Calculated properties

crystal, symmetry, case, functional, remark, result
TiSn₂S₆, "P3̄1m, trigonal", -, rVV10, -, ΔHf -0.74 eV atom⁻¹
Ba₄BiAsO₈, "Cmmm, orthorhombic", uniaxial strain ∥ [100]: +1.5%, HISS+SOC, -, average volume per atom 16.5 Å^3/atom
CaZrIr, "P4/nmm, tetragonal", -, rSCAN, -, electronic DOS in a window of about ±0.2 eV centered on the Fermi energy 1.073 states/eV per atom
AlB₃PAs₃, "Pm, monoclinic", -, SCAN, doubtful: it includes the strain energy of another functional's geometry, ΔHf -0.05 eV atom⁻¹
BaBr₃, "P1̄, triclinic", -, r²SCAN, -, average volume per atom 40.6 Å^3/atom
CsRbK₂CdAs₂, "R3m, rhombohedral", -, r²SCAN, -, average volume per atom 42.5 Å^3/atom
MgMoO4, I41/a, -, HSE, without LO-TO splitting, highest-frequency Γ mode without LO–TO splitting 909 cm⁻¹
Cd2Zn3Al, R-3m, -, r²SCAN, -, ρλ product along [001] 7.068 10⁻¹⁶ Ω m²